Relaxed structures from a DFT study of S on Ge's site at the 90° Shockley partial in Ge (Fd-3m)

They can include metastable forms and reference structures, such as a clean host or a free molecule. Learned potentials proposed many of the starting structures, and made any amorphous part.

The defect in the dipole's cell (Ge575S), relaxed in r2SCAN:
576
Lattice="19.6782 -19.7375 0.0104 21.9969 19.7375 -0.0297 0 0 16.0607" pbc="T T T"
Ge 20.532 -16.855 0.006
Ge 22.808 -16.018 0.008
Ge 22.711 -13.56 0.006
Ge 24.987 -12.694 0.005
Ge 11.023 -10.324 0.031
Ge 24.953 -10.253 0.002
Ge 18.046 -10.247 0.003
Ge 20.364 -9.438 0.003
Ge 20.38 -6.978 0.005
Ge 27.264 -7 -0.005
Ge 8.613 -6.154 0.008
Ge 15.734 -6.156 0
Ge 22.701 -6.161 0.002
Ge 29.57 -6.2 0.017
Ge 29.591 -3.761 0.028
Ge 36.313 -3.779 -0.013
Ge 15.831 -3.686 0.001
Ge 22.794 -3.7 0.002
Ge 3.831 -2.882 0.019
Ge 18.202 -2.876 0.001
Ge 25.121 -2.882 -0.006
Ge 18.513 -0.423 0.008
Ge 1.137 0.414 0.028
Ge 20.845 0.42 -0.011
Ge 7.68 2.915 -0.007
Ge 21.141 2.873 0.001
Ge 14.357 3.021 0.017
Ge 23.488 3.699 0.001
Ge 16.658 3.769 0.004
Ge 30.642 6.014 0.037
Ge 16.721 6.206 0.007
Ge 23.607 6.161 0
Ge 33.001 6.885 -0.019
Ge 19.026 7.013 -0.001
Ge 25.952 6.965 0.004
Ge 25.982 9.435 -0.002
Ge 12.162 9.461 -0.013
Ge 19.045 9.462 0.001
Ge 28.317 10.25 0.01
Ge 14.459 10.263 0.023
Ge 21.35 10.285 -0.006
Ge 21.313 12.743 -0.009
Ge 28.29 12.729 -0.005
Ge 16.714 13.521 -0.013
Ge 23.619 13.563 -0.012
Ge 23.524 16.023 -0.014
Ge 18.889 16.843 -0.013
Ge 3.502 -0.417 0.079
Ge 7.953 0.446 0.07
Ge 14.428 12.696 0.058
Ge 31.895 -2.978 0.153
Ge 30.586 3.508 0.157
Ge 13.922 0.643 0.274
Ge 32.372 -0.625 0.708
Ge 11.604 0.649 1.304
Ge 34.702 -0.605 1.723
Ge 11.045 3.002 1.841
Ge 12.198 -6.086 1.942
Ge 12.232 -3.58 1.874
Ge 24.324 0.404 1.94
S 34.731 3.801 1.946
Ge 8.724 7.068 1.937
Ge 17.104 -16.847 2.015
Ge 19.387 -16.007 2.02
Ge 19.259 -13.55 2.015
Ge 26.135 -13.528 1.998
Ge 14.64 -12.707 2.015
Ge 21.558 -12.73 2.013
Ge 21.51 -10.275 2.01
Ge 14.551 -10.232 2.007
Ge 28.381 -10.248 1.983
Ge 9.837 -9.451 2.023
Ge 30.694 -9.492 2.003
Ge 16.885 -9.425 2.018
Ge 23.809 -9.448 2.012
Ge 30.68 -7.074 2.011
Ge 16.893 -6.955 2.021
Ge 23.821 -7.002 2.011
Ge 9.847 -6.937 2.01
Ge 19.234 -6.153 2.017
Ge 26.125 -6.195 2.004
Ge 26.191 -3.754 2.006
Ge 5.035 -3.695 2.033
Ge 19.328 -3.69 2.021
Ge 28.49 -2.973 2.042
Ge 35.199 -2.992 2.006
Ge 21.673 -2.869 2.01
Ge 7.357 -2.834 2.042
Ge 14.675 -2.816 1.986
Ge 28.701 -0.54 1.969
Ge 21.956 -0.415 1.991
Ge 17.486 0.426 2.039
Ge 39.384 0.424 1.984
Ge 4.279 2.884 2.012
Ge 17.713 2.884 2.016
Ge 24.641 2.857 1.997
Ge 27.034 3.626 1.994
Ge 20.033 3.708 2.012
Ge 6.52 3.768 1.979
Ge 13.273 3.901 1.997
Ge 27.126 6.11 2
Ge 20.144 6.167 2.008
Ge 34.325 6.196 1.99
Ge 13.302 6.306 2.011
Ge 29.493 6.905 2.04
Ge 15.61 7.041 2.014
Ge 22.465 6.994 2.006
Ge 29.506 9.409 2.014
Ge 15.611 9.469 2.026
Ge 22.498 9.457 2.005
Ge 17.903 10.289 2.009
Ge 24.822 10.275 2.003
Ge 17.862 12.734 2.007
Ge 24.795 12.743 2
Ge 20.15 13.562 2
Ge 27.116 13.573 2.002
Ge 20.05 16.014 1.992
Ge 22.332 16.846 1.991
Ge 22.029 19.309 2
Ge 32.965 -6.271 2.102
Ge 15.173 -0.384 2.084
Ge 4.676 0.431 2.087
Ge 31.798 2.612 2.149
Ge 32.936 -3.847 2.16
Ge 7.09 -0.361 2.196
Ge 30.914 0.344 2.419
Ge 11.74 -0.359 3.606
Ge 35.736 0.376 3.778
Ge 11.129 -2.768 3.909
Ge 38.167 -0.417 3.925
Ge 9.892 3.854 3.862
Ge 9.879 6.278 3.921
Ge 20.54 -16.85 4.032
Ge 22.814 -16.009 4.032
Ge 15.779 -13.552 4.036
Ge 22.706 -13.56 4.023
Ge 18.093 -12.73 4.028
Ge 24.991 -12.729 4.017
Ge 11.02 -10.333 4.007
Ge 18.043 -10.266 4.023
Ge 24.945 -10.287 4.016
Ge 20.361 -9.451 4.021
Ge 27.236 -9.469 3.999
Ge 13.344 -9.429 4.007
Ge 20.38 -6.991 4.02
Ge 27.229 -7.045 4.011
Ge 13.352 -6.923 3.985
Ge 29.539 -6.314 4.017
Ge 22.696 -6.166 4.018
Ge 8.683 -6.067 4.029
Ge 15.716 -6.128 4.027
Ge 29.551 -3.913 4.028
Ge 36.323 -3.754 4.033
Ge 22.788 -3.71 4.017
Ge 15.785 -3.646 4.035
Ge 8.671 -3.543 4.022
Ge 3.802 -2.892 4.03
Ge 18.179 -2.861 4.03
Ge 25.105 -2.892 4.012
Ge 3.483 -0.427 4.036
Ge 25.314 -0.436 3.996
Ge 1.158 0.424 4.01
Ge 20.863 0.418 4.036
Ge 27.619 0.362 3.95
Ge 14.293 2.91 3.981
Ge 21.153 2.873 4.017
Ge 35.618 2.882 3.978
Ge 7.629 3.014 4.014
Ge 16.603 3.716 4.019
Ge 23.501 3.695 4.007
Ge 37.92 3.724 3.997
Ge 16.699 6.17 4.021
Ge 23.619 6.164 4.009
Ge 32.996 6.871 4.014
Ge 19.008 6.989 4.014
Ge 25.967 6.972 4.003
Ge 12.165 7.075 4.015
Ge 19.035 9.442 4.012
Ge 12.156 9.494 4.022
Ge 26.001 9.452 4.005
Ge 14.467 10.253 4.041
Ge 21.339 10.273 4.012
Ge 28.342 10.285 4.012
Ge 21.304 12.732 4.008
Ge 28.338 12.782 4.004
Ge 16.713 13.538 4.021
Ge 23.608 13.552 4.005
Ge 23.504 16.009 3.998
Ge 18.892 16.862 3.993
Ge 18.492 -0.407 4.088
Ge 14.032 0.447 4.063
Ge 28.11 2.797 4.058
Ge 30.541 3.487 4.065
Ge 30.629 6 4.062
Ge 14.446 12.675 4.074
Ge 31.778 -3.006 4.184
Ge 8.053 0.625 4.3
Ge 31.192 -0.664 4.696
Ge 10.362 0.638 5.343
Ge 28.891 -0.658 5.754
Ge 34.872 -0.411 5.931
Ge 39.352 0.413 5.937
Ge 10.926 2.981 5.869
Ge 17.064 -16.859 6.049
Ge 19.36 -16.022 6.042
Ge 19.25 -13.562 6.041
Ge 26.134 -13.512 6.039
Ge 14.566 -12.734 6.03
Ge 21.551 -12.739 6.035
Ge 14.536 -10.257 6.014
Ge 21.504 -10.283 6.032
Ge 28.391 -10.258 6.002
Ge 9.843 -9.47 6.027
Ge 23.805 -9.458 6.024
Ge 30.69 -9.459 6.039
Ge 16.869 -9.442 6.026
Ge 9.848 -6.957 6.026
Ge 16.892 -6.974 6.023
Ge 23.815 -7.012 6.026
Ge 30.68 -7.038 6.047
Ge 19.232 -6.165 6.026
Ge 26.119 -6.209 6.019
Ge 12.191 -6.094 6.009
Ge 26.168 -3.775 6.023
Ge 5.016 -3.717 6.027
Ge 19.333 -3.704 6.026
Ge 12.218 -3.59 5.984
Ge 28.469 -3.033 6.011
Ge 21.677 -2.875 6.026
Ge 35.159 -2.892 6.011
Ge 7.318 -2.831 6.019
Ge 21.964 -0.423 6.042
Ge 24.292 0.417 6.024
Ge 4.285 2.896 6.03
Ge 17.699 2.877 6.03
Ge 24.602 2.87 6.037
Ge 13.234 3.745 5.997
Ge 20.029 3.702 6.022
Ge 26.967 3.674 6.033
Ge 34.261 3.68 5.975
Ge 6.532 3.791 6.044
Ge 27.109 6.142 6.022
Ge 34.241 6.149 6.021
Ge 13.271 6.191 6.006
Ge 20.14 6.164 6.022
Ge 29.475 6.936 6.036
Ge 8.741 7.047 5.957
Ge 15.576 6.996 6.029
Ge 22.466 6.985 6.017
Ge 15.594 9.437 6.045
Ge 22.498 9.448 6.017
Ge 29.5 9.428 6.022
Ge 17.894 10.259 6.02
Ge 24.822 10.262 6.014
Ge 17.864 12.703 6.014
Ge 24.788 12.729 6.01
Ge 20.145 13.564 6.011
Ge 27.108 13.554 6.01
Ge 20.052 16.024 6.005
Ge 22.338 16.852 6.006
Ge 22.041 19.319 5.978
Ge 32.979 -6.258 6.089
Ge 32.946 -3.837 6.137
Ge 14.629 -2.814 6.068
Ge 6.808 -0.391 6.128
Ge 4.506 0.428 6.068
Ge 17.313 0.432 6.097
Ge 31.929 2.793 6.085
Ge 14.889 -0.345 6.203
Ge 32.577 0.391 6.403
Ge 10.231 -0.393 7.62
Ge 10.85 -2.807 7.915
Ge 27.933 0.338 7.854
Ge 36.032 0.388 7.913
Ge 9.898 3.842 7.91
Ge 22.806 -16.018 8.047
Ge 15.748 -13.56 8.042
Ge 22.713 -13.56 8.042
Ge 18.067 -12.732 8.043
Ge 24.989 -12.692 8.038
Ge 11.012 -10.304 8.045
Ge 18.03 -10.266 8.039
Ge 24.957 -10.25 8.035
Ge 13.347 -9.455 8.023
Ge 20.352 -9.447 8.038
Ge 27.257 -9.432 8.01
Ge 13.378 -6.967 8
Ge 20.376 -6.985 8.039
Ge 27.27 -6.993 8.026
Ge 8.614 -6.159 8.034
Ge 15.73 -6.158 8.032
Ge 22.699 -6.163 8.035
Ge 29.577 -6.191 8.049
Ge 36.31 -3.774 8.001
Ge 8.53 -3.679 8.025
Ge 15.828 -3.689 8.033
Ge 22.797 -3.701 8.037
Ge 3.829 -2.882 8.05
Ge 18.199 -2.878 8.034
Ge 25.128 -2.879 8.028
Ge 18.509 -0.424 8.043
Ge 25.506 -0.434 7.963
Ge 38.337 -0.429 7.979
Ge 20.84 0.42 8.026
Ge 28.194 2.808 7.987
Ge 35.524 2.825 7.991
Ge 7.685 2.914 8.024
Ge 21.133 2.873 8.04
Ge 14.355 3.022 8.046
Ge 23.477 3.702 8.041
Ge 37.83 3.714 8.014
Ge 16.655 3.771 8.034
Ge 30.645 6.077 8.042
Ge 16.721 6.207 8.037
Ge 23.607 6.163 8.032
Ge 9.873 6.263 7.965
Ge 32.994 6.93 8.023
Ge 12.17 7.04 8.009
Ge 19.025 7.015 8.03
Ge 25.954 6.969 8.031
Ge 25.983 9.438 8.028
Ge 12.163 9.46 8.017
Ge 19.045 9.465 8.032
Ge 28.32 10.247 8.035
Ge 21.35 10.287 8.024
Ge 21.311 12.745 8.02
Ge 28.291 12.727 8.023
Ge 16.714 13.525 8.011
Ge 23.619 13.563 8.019
Ge 23.521 16.024 8.016
Ge 18.889 16.841 8.011
Ge 20.527 -16.855 8.051
Ge 29.604 -3.746 8.057
Ge 3.498 -0.418 8.111
Ge 1.132 0.414 8.06
Ge 7.953 0.444 8.102
Ge 30.615 3.577 8.06
Ge 14.461 10.262 8.054
Ge 14.431 12.694 8.088
Ge 31.914 -2.978 8.18
Ge 13.921 0.644 8.304
Ge 32.467 -0.631 8.695
Ge 11.604 0.649 9.334
Ge 34.778 -0.615 9.747
Ge 12.231 -3.58 9.904
Ge 11.047 3.002 9.871
Ge 17.046 -16.852 10.043
Ge 19.346 -16.013 10.049
Ge 19.249 -13.556 10.045
Ge 26.139 -13.527 10.028
Ge 14.509 -12.794 10.045
Ge 21.551 -12.73 10.043
Ge 14.508 -10.297 10.038
Ge 21.512 -10.273 10.041
Ge 28.385 -10.247 10.013
Ge 16.846 -9.461 10.048
Ge 30.697 -9.49 10.033
Ge 23.814 -9.438 10.042
Ge 30.685 -7.072 10.04
Ge 23.836 -6.986 10.041
Ge 9.845 -6.935 10.041
Ge 19.22 -6.168 10.047
Ge 26.145 -6.168 10.034
Ge 12.197 -6.085 9.972
Ge 26.231 -3.715 10.037
Ge 35.214 -3.004 10.037
Ge 21.669 -2.874 10.041
Ge 14.672 -2.816 10.017
Ge 28.795 -0.45 9.994
Ge 21.956 -0.419 10.023
Ge 24.329 0.406 9.971
Ge 39.363 0.422 10.013
Ge 4.288 2.883 10.041
Ge 17.706 2.885 10.047
Ge 24.647 2.859 10.028
Ge 34.163 3.529 10.021
Ge 27.048 3.638 10.024
Ge 20.023 3.712 10.044
Ge 6.527 3.768 10.008
Ge 13.274 3.9 10.028
Ge 34.165 6.049 10.02
Ge 27.127 6.121 10.03
Ge 20.143 6.169 10.039
Ge 13.303 6.306 10.041
Ge 15.611 7.041 10.046
Ge 22.466 6.998 10.037
Ge 8.728 7.069 9.967
Ge 29.508 9.417 10.045
Ge 22.498 9.461 10.035
Ge 17.901 10.295 10.039
Ge 24.823 10.277 10.034
Ge 17.858 12.741 10.037
Ge 24.795 12.744 10.031
Ge 20.149 13.562 10.03
Ge 27.118 13.57 10.032
Ge 20.046 16.012 10.02
Ge 22.327 16.848 10.021
Ge 22.015 19.311 10.03
Ge 9.839 -9.444 10.054
Ge 16.876 -6.982 10.051
Ge 32.969 -6.27 10.133
Ge 5.035 -3.697 10.063
Ge 19.321 -3.701 10.052
Ge 28.544 -2.912 10.074
Ge 7.358 -2.839 10.072
Ge 15.17 -0.384 10.115
Ge 4.676 0.429 10.117
Ge 17.481 0.427 10.07
Ge 31.696 2.762 10.147
Ge 29.492 6.913 10.07
Ge 15.612 9.469 10.057
Ge 32.948 -3.845 10.192
Ge 7.09 -0.365 10.226
Ge 31.091 0.353 10.445
Ge 11.739 -0.359 11.637
Ge 11.128 -2.768 11.939
Ge 35.752 0.356 11.862
Ge 9.895 3.854 11.892
Ge 20.543 -16.851 12.043
Ge 15.742 -13.579 12.043
Ge 22.709 -13.559 12.047
Ge 18.063 -12.746 12.048
Ge 24.994 -12.726 12.044
Ge 18.031 -10.279 12.048
Ge 24.949 -10.283 12.043
Ge 20.352 -9.457 12.047
Ge 27.24 -9.463 12.027
Ge 13.337 -9.429 12.036
Ge 20.378 -6.996 12.047
Ge 27.237 -7.037 12.04
Ge 13.352 -6.924 12.014
Ge 29.546 -6.303 12.044
Ge 22.697 -6.165 12.046
Ge 22.795 -3.708 12.043
Ge 25.117 -2.885 12.039
Ge 25.34 -0.428 12.018
Ge 38.169 -0.433 11.965
Ge 1.151 0.422 12.039
Ge 27.656 0.378 11.977
Ge 35.491 2.825 12.025
Ge 14.291 2.91 12.013
Ge 21.15 2.874 12.042
Ge 7.632 3.013 12.043
Ge 23.497 3.699 12.032
Ge 37.817 3.692 12.015
Ge 23.621 6.166 12.039
Ge 9.881 6.277 11.952
Ge 32.995 6.919 12.035
Ge 19.007 6.993 12.044
Ge 25.971 6.973 12.039
Ge 12.166 7.075 12.045
Ge 19.034 9.446 12.042
Ge 26.003 9.453 12.037
Ge 21.339 10.275 12.043
Ge 28.345 10.281 12.049
Ge 21.302 12.733 12.039
Ge 28.339 12.78 12.037
Ge 23.607 13.552 12.035
Ge 23.502 16.01 12.028
Ge 18.895 16.853 12.029
Ge 22.817 -16.009 12.051
Ge 11.011 -10.31 12.056
Ge 8.684 -6.07 12.063
Ge 15.712 -6.129 12.055
Ge 29.566 -3.899 12.059
Ge 36.322 -3.751 12.078
Ge 15.783 -3.647 12.063
Ge 8.671 -3.545 12.055
Ge 3.801 -2.893 12.06
Ge 18.175 -2.861 12.058
Ge 3.478 -0.428 12.065
Ge 18.489 -0.408 12.116
Ge 14.031 0.447 12.094
Ge 20.859 0.418 12.063
Ge 28.154 2.809 12.075
Ge 16.6 3.717 12.05
Ge 30.642 6.069 12.114
Ge 16.698 6.171 12.052
Ge 12.157 9.493 12.052
Ge 14.468 10.253 12.072
Ge 14.445 12.676 12.107
Ge 16.712 13.541 12.058
Ge 31.793 -2.994 12.216
Ge 30.608 3.567 12.198
Ge 8.054 0.623 12.33
Ge 31.228 -0.643 12.756
Ge 10.362 0.638 13.373
Ge 28.904 -0.646 13.793
Ge 10.926 2.98 13.901
Ge 17.082 -16.859 14.021
Ge 19.373 -16.021 14.046
Ge 14.57 -12.732 14.048
Ge 14.537 -10.255 14.039
Ge 28.391 -10.258 14.03
Ge 16.893 -6.972 14.05
Ge 26.122 -6.205 14.047
Ge 12.191 -6.093 14.038
Ge 12.218 -3.59 14.014
Ge 28.476 -3.026 14.04
Ge 7.318 -2.83 14.049
Ge 34.873 -0.416 14
Ge 24.298 0.418 14.043
Ge 39.348 0.409 13.973
Ge 24.612 2.87 14.047
Ge 13.233 3.745 14.029
Ge 20.029 3.702 14.05
Ge 34.246 6.149 14.033
Ge 13.271 6.191 14.037
Ge 8.741 7.048 13.985
Ge 22.466 6.985 14.047
Ge 22.497 9.448 14.047
Ge 24.822 10.262 14.045
Ge 17.863 12.703 14.049
Ge 24.789 12.729 14.04
Ge 20.145 13.563 14.046
Ge 27.108 13.554 14.041
Ge 20.054 16.022 14.041
Ge 22.339 16.851 14.038
Ge 22.038 19.317 14.013
Ge 19.253 -13.561 14.052
Ge 26.134 -13.512 14.067
Ge 21.553 -12.737 14.056
Ge 21.506 -10.281 14.056
Ge 9.844 -9.468 14.074
Ge 23.807 -9.455 14.05
Ge 30.69 -9.458 14.067
Ge 16.871 -9.441 14.052
Ge 9.848 -6.956 14.069
Ge 23.818 -7.008 14.054
Ge 30.68 -7.038 14.076
Ge 32.977 -6.254 14.119
Ge 19.233 -6.164 14.053
Ge 26.174 -3.769 14.051
Ge 5.016 -3.717 14.057
Ge 19.334 -3.703 14.052
Ge 21.679 -2.874 14.051
Ge 35.161 -2.894 14.071
Ge 14.629 -2.814 14.097
Ge 21.968 -0.422 14.061
Ge 4.506 0.428 14.095
Ge 17.313 0.432 14.126
Ge 4.285 2.896 14.052
Ge 17.699 2.877 14.059
Ge 26.983 3.669 14.056
Ge 34.273 3.679 14.079
Ge 6.532 3.791 14.07
Ge 27.113 6.139 14.059
Ge 20.14 6.165 14.05
Ge 29.478 6.936 14.103
Ge 15.576 6.997 14.06
Ge 15.594 9.437 14.076
Ge 29.502 9.428 14.067
Ge 17.894 10.259 14.051
Ge 32.944 -3.831 14.179
Ge 6.808 -0.391 14.158
Ge 14.888 -0.345 14.233
Ge 31.942 2.801 14.233
Ge 32.587 0.394 14.49
Ge 10.231 -0.393 15.65
Ge 10.85 -2.807 15.946
Ge 27.911 0.329 15.895
Ge 9.895 3.842 15.941
Ge 15.979 -15.981 16.048
Ge 15.794 -13.525 16.048
Ge 27.253 -9.437 16.038
Ge 13.379 -6.963 16.028
Ge 25.495 -0.438 15.985
Ge 38.335 -0.423 16.024
Ge 36.022 0.396 15.998
Ge 28.181 2.798 16.016
Ge 35.712 2.885 15.987
Ge 9.871 6.264 15.995
Ge 12.169 7.04 16.039
Ge 18.104 -12.71 16.063
Ge 13.355 -9.452 16.051
Ge 8.53 -3.676 16.058
